DFT results

According to r²SCAN ΔSCF on r²SCAN+rVV10 geometries, a surface Si atom (bonded to 4 Ni and Si, and to Si of the adsorbate; 0.1 Å above the adsorbate-free surface's top heavy atom) beside reacted SiMe2Cl2 (split into C2H6ClSi (on Ni and Si) and Cl (on Si)) on bare NiSi(010), in the setting Pnma, whose b is the shortest axis (coverage 0.89 per nm²) (remark: its lab check passed, but had no case like this; the thin slab distorts; the surface is metastable, as it has a lower form; other products may be lower) has a Si 2p3/2 BE (vs. EF, one-point calibration to experiment) of 99.09 eV, a Si 2p3/2 relative binding energy (substrate line set to zero) of -0.48 eV, an initial-state Si 2p3/2 chemical shift referenced to the substrate signal of -0.49 eV and a Si 2p3/2 final-state shift vs. the substrate line of 0.01 eV. According to PBEsol ΔSCF on r²SCAN+rVV10 geometries, a surface Si atom (bonded to 3 Si, and to Mo of the adsorbate; level with the adsorbate-free surface's top heavy atom) beside the adsorbed product of the step Si-H* + MoO2Cl2 → Si-MoO2Cl* + HCl on Si(111), with one H on each top Si atom (coverage 0.87 per nm²) (remark: its lab check passed, but had no case like this; the product may have lower forms) has a Si 2p3/2 core-level binding energy (CLBE, from the surface's pre-adsorption vacuum level, aligned to one measured peak) of 104.14 eV and a Si 2p3/2 relative binding energy (substrate line set to zero) of 0.01 eV. At the PBEsol ΔSCF on r²SCAN+rVV10 geometries level, a Si atom (bonded to 3 Cl and Si, and to O of the surface) of intact adsorbed Si2Cl6 on hydroxylated α-Al₂O₃(0001) surface with 15.3 bridging OH groups per nm² (surface concentration Γ = 0.73 nm⁻²) (remark: its lab check passed, but had no case like this; partly dissociated, with a bond stretched by over 18%; a bond of the surface opens) shows a Si 2p3/2 core-level binding energy (CLBE, from the surface's pre-adsorption vacuum level, aligned to one measured peak) of 106.11 eV. According to r²SCAN ΔSCF on r²SCAN+rVV10 geometries, a surface Si atom (bonded to 4 O, and to O of the adsorbate; 1.5 Å below the adsorbate-free surface's top heavy atom) beside intact adsorbed benzaldehyde on surface of dried amorphous SiO₂, with exposed Si atoms under strain and 1.4 free OH per square nanometre (surface concentration Γ = 0.69 nm⁻²) (remark: its lab check passed, but had no case like this; one small patch, and a learned potential made the glass; the surface is metastable, as it has a lower form; at best metastable, as a reacted form is lower) has a Si 2p3/2 core-level binding energy (CLBE, from the surface's pre-adsorption vacuum level, aligned to one measured peak) of 109.36 eV, a Si 2p3/2 relative binding energy (substrate line set to zero) of 0.54 eV, an initial-state Si 2p3/2 chemical shift referenced to the substrate signal of 0.82 eV and a Si 2p3/2 final-state shift vs. the substrate line of -0.28 eV. According to RPBE ΔSCF on r²SCAN+rVV10 geometries, a surface Si atom (bonded to 2 Si and 4 Ti, and to C of the adsorbate; level with the adsorbate-free surface's top heavy atom) beside intact adsorbed HCOOH on clean C54-TiSi₂(001) slab (surface concentration Γ = 0.64 nm⁻²) (remark: its lab check passed, but had no case like this; the thin slab distorts; the surface is metastable, as it has a lower form) has a Si 2p3/2 BE (vs. EF, one-point calibration to experiment) of 99.37 eV and a Si 2p3/2 relative binding energy (substrate line set to zero) of 0.29 eV. According to PBEsol ΔSCF on r²SCAN+rVV10 geometries, a surface Si atom (bonded to 3 Co and 2 Si, and to O of the adsorbate; level with the adsorbate-free surface's top heavy atom) beside intact adsorbed CO2 on (111)-oriented CoSi₂ with a bare surface ending in the atomic planes Si, Co, Si (surface concentration Γ = 0.91 nm⁻²) (remark: its lab check passed, but had no case like this) has a Si 2p3/2 BE (vs. EF, one-point calibration to experiment) of 99.90 eV and a Si 2p3/2 relative binding energy (substrate line set to zero) of 0.33 eV. At the r²SCAN ΔSCF on r²SCAN+rVV10 geometries level, a Si atom (in SiH; bonded to H, and to O and 3 Ir of the surface; one of 2 alike) of reacted Si2H6 (split into HOSi (with O from the slab, on Ir), 4 × H (on Ir) and SiH (on Ir and O)) on Ir(111)-(2×2) with 0.25 ML of O in fcc sites (surface concentration Γ = 0.98 nm⁻²) (remark: its lab check passed, but had no case like this; other products may be lower) shows a Si 2p3/2 BE (vs. EF, one-point calibration to experiment) of 100.59 eV. At the PBEsol ΔSCF on r²SCAN+rVV10 geometries level, a Si atom (bonded to 4 O, and to O of the surface) of intact adsorbed Si(OEt)4 on clean amorphous InGaZnO₄ (surface concentration Γ = 0.86 nm⁻²) (remark: its lab check passed, but had no case like this; one small patch, and a learned potential made the glass; at best metastable, as a reacted form is lower) shows a Si 2p3/2 core-level binding energy (CLBE, from the surface's pre-adsorption vacuum level, aligned to one measured peak) of 107.93 eV. According to r²SCAN ΔSCF on r²SCAN+rVV10 geometries, a Si atom (bonded to 2 N and 2 C) of intact adsorbed SiMe2(NMe2)2 on W(110) (clean surface) (surface concentration Γ = 0.88 nm⁻²) (remark: its lab check passed, but had no case like this; at best metastable, as a reacted form is lower; the hole is probably overscreened in this small cell) has a Si 2p3/2 BE (vs. EF, one-point calibration to experiment) of 102.06 eV. At the RPBE ΔSCF on r²SCAN+rVV10 geometries level, a Si atom (bonded to 3 H and Cl) of intact adsorbed SiH3Cl on bare RuAl(110) surface (surface concentration Γ = 1.00 nm⁻²) (remark: its lab check passed, but had no case like this; at best metastable, as a reacted form is lower) shows a Si 2p3/2 BE (vs. EF, one-point calibration to experiment) of 101.52 eV. According to HSE06 ΔSCF on r²SCAN+rVV10 geometries, a Si atom (bonded to 3 C and Cl) of intact adsorbed SiMe3Cl on adsorbate-free β-Si₃N₄(0001) (surface concentration Γ = 0.67 nm⁻²) (remark: its lab check passed, but had no case like this; the surface is metastable, as it has a lower form; at best metastable, as a reacted form is lower) has a Si 2p3/2 core-level binding energy (CLBE, from the surface's pre-adsorption vacuum level, aligned to one measured peak) of 107.59 eV and a Si 2p3/2 relative binding energy (substrate line set to zero) of 0.78 eV.